Formula & Space group & Functional & Result \\
\hline
ReNbSi & Ima2 & DFT-r2SCAN & free-carrier plasma frequency 1.73 eV; root mean square (RMS) electron velocity on the Fermi surface 2.02 ×10⁵ m/s; ρλ 38.0 ×10⁻¹⁶ Ω m²; ħω_p,min 1.53 eV; ħω_p (max) 1.91 eV; product of resistivity and electron mean free path along the most favourable axis 33.6 ×10⁻¹⁶ Ω m² \\
CaSbS2F & P4/nmm & r2SCAN+rVV10 & density ρ 4.03 g/cm^3 \\